Simulation summary

[r2SCAN meta-GGA] tetragonal CaBeF4 (I4_1/a, No. 88): bulk modulus = 95 GPa
[r2SCAN+rVV10] MoO3 (Cmcm), no spin: bulk modulus = 112 GPa